Computed values

Q: What does RPBE give for hexagonal CdSe (P6_3mc) (wurtzite-type, sheared along [2-1-10] on (0001) with the remaining stresses relaxed to zero) (remark: not checked against measurements)?
A: The critical engineering shear strain at the stress peak is 31.5 %.

Task: estimate the DFT-PBEsol result for Y2O3 (Ia-3) (bixbyite-type structure, in shear on (011) along [100], other stresses relaxed) (remark: not checked against measurements; earlier instabilities weren't tested).
Answer: critical engineering shear strain at the stress peak 22.8 %

Q: What does DFT-r2SCAN give for Ni2Al3 (P-3m1) (D513 structure, in shear on (11-20) along [0001], other stresses relaxed) (remark: not checked against measurements; the indices depend on the axes' setting, which may be turned 180° about c from the usual one)?
A: The critical engineering shear strain at the stress peak is 19.2 %.

Q: What does DFT-r2SCAN give for tetragonal Al3Zr (I4/mmm) (DO₂₃, (010) plane sheared in [100], with full relaxation of the other stresses) (remark: not checked against measurements)?
A: The critical engineering shear strain at the stress peak is 28 %.